Si dangling bond (backed by two C and one N) with B substituted for the Si, near the interface of nitrided SiO2 on 4H-SiC(11-20), distance 0.7 Å from interface 2 into 4H-SiC by hybrid DFT (HSE06) (remark: one site in one model; not checked against measurements) → passivation reaction energy (negative if exothermic) exchanging atoms with α-rhombohedral B and Si (Fermi level at mid-gap of 4H-SiC) -0.24 eV